Computed values

CaTi2F10 (C2)
functional: r²SCAN shifted to the HSE06 gap
onset of direct absorption at 1 per μm: 6.99 eV
computed onset above band gap: 0.45 eV
onset of direct absorption at 10 per μm: 7.12 eV
direct absorption at 589 nm: 0.00 per μm
efficiency of an ideal solar cell 0.5 μm thick by direct absorption: 0.0 %

tetragonal SnO₂ (I4/m)
functional: r²SCAN shifted to the HSE06 gap
onset of direct absorption at 1 per μm: 4.38 eV
computed onset above band gap: 0.71 eV
onset of direct absorption at 10 per μm: 5.03 eV
direct absorption at 589 nm: 0.00 per μm
efficiency of an ideal solar cell 0.5 μm thick by direct absorption: 0.0 %